Simulation summary

With HSE06 hybrid DFT, we obtain for a near-interface Ge dangling bond with two Si and one Ge back-bonds at SiO2 on strain-relaxed Si0.5Ge0.5(001) (0.5 Å into the Si0.5Ge0.5 from interface 2, total charge 0, reaction: Ge-H + HF → Ge-F + H2) (remark: one path at one site in one model; the products have a lower arrangement; not checked against measurements) a reverse barrier of 1.07 eV and a reaction energy (final less initial state) of 0.48 eV. Calculations on the etch step (*Si)GeCl3 + Cl(g) → *Si• + GeCl4(g) (Cl• breaking the last Ge-Si back bond, from the Ge side) on mono-H-terminated Si(111), one H per top-layer Si (1.15 nm² supercell) with r²SCAN+rVV10 (remark: this method missed its lab check on barriers; its electronic state is in doubt; semilocal DFT tends to lower or remove radicals' barriers) yield a reverse barrier (from the adsorbed products) of 1.18 eV. Calculations on the etch step (*O)3SiF + HCl(g) + NH3(g) → (*O)2SiClF + *OH + NH3(g) (HCl breaking the Si-O back bond, with NH3 as the proton's relay) on SiO2(101) surface in the α-cristobalite phase with a silanol number of 4.9 OH/nm² (single silanols) (cell area 1.63 nm²) with r²SCAN+rVV10 (remark: this method missed its lab check on barriers; a higher saddle may lie on the way; the product is barely a minimum; the saddle covers only a later part of the step; the saddle covers only part of the step) yield a reverse barrier (from the adsorbed products) of 0.02 eV.